Simulation summary

According to PBEsol, HfMoZrCN2 in Cmcm has a K_0 of 282 GPa. According to PET-MAD-S 1.6 (machine-learned potential), rhombohedral B6Nb2W in R-3m has a K_0 of 217 GPa. At the HSE06 level, tetragonal AgCuPt in P4/nmm shows a K_0 of 146 GPa. At the HSE06 level, orthorhombic CrMoTi in Imma shows a K_0 of 219 GPa. At the SevenNet-l3i5 (machine-learned potential) level, tetragonal GeIn2MgN4 in I-42m shows a K_0 of 135 GPa. According to PBEsol, Mn2FeAl in F-43m (remark: doubtful) has a K_0 of 175 GPa. At the PBEsol level, PbCd4SeTe4 in I4/mmm shows a K_0 of 54 GPa. At the PBEsol level, orthorhombic Se5Sn4Sr in Immm shows a K_0 of 53 GPa. According to PBEsol, ZrNb2Si2 in P4/mbm has a K_0 of 183 GPa. According to PET-MAD-S 1.6 (machine-learned potential), trigonal Cd6Se5Te in P31m has a K_0 of 45 GPa. At the rev-vdW-DF2 level, cubic CdInLaY in F-43m shows a K_0 of 55 GPa. According to PET-OMAD-S (machine-learned potential), Mo in Pm-3n has a K_0 of 259 GPa. Experiment gives Mo (bcc, Im-3m) a bulk modulus of 261.2 GPa (polycrystal, 293 K). At the MACE-MPA-0 (machine-learned potential) level, PtCu2Al in I-4m2 shows a K_0 of 158 GPa. At the PET-OMAD-S (machine-learned potential) level, monoclinic Br4CsOV in C2 shows a K_0 of 8 GPa. According to PBEsol, rhombohedral CHf2Se in R-3m has a K_0 of 166 GPa. According to PET-MAD-S 1.6 (machine-learned potential), RbKSeS in P3m1 has a K_0 of 17 GPa.